Computed values

When Si diffusion along the coincidence interface of Cu(111) with Si-terminated 3C-SiC(111) (13:9 supercell match, relative rotation 13.9°, with the strain (-1.4% and -1.4%) applied to SiC) is calculated with RPBE (remark: the same calculation in r2SCAN missed its lab check; an idealized interface; may depend on the cell's width), the minimum activation energy over directions, referenced to bulk diffusion is 0.21 eV and the segregation-corrected activation energy difference, Qgb + E_seg − Q_bulk (easiest direction) is -0.13 eV. We ran r2SCAN meta-GGA on interphase-boundary diffusion of S along coincidence-matched Cu(111)/O-terminated α-quartz SiO2(0001) (4:1 supercell match, relative rotation 0°, with the strain (2.8% and 2.8%) applied to SiO2) (remark: this method missed its lab check; an idealized interface; may depend on the cell's width) and found that its minimum activation energy over directions, referenced to bulk diffusion is -0.34 eV and its segregation-corrected activation energy difference, Qgb + E_seg − Q_bulk (easiest direction) is -1.55 eV.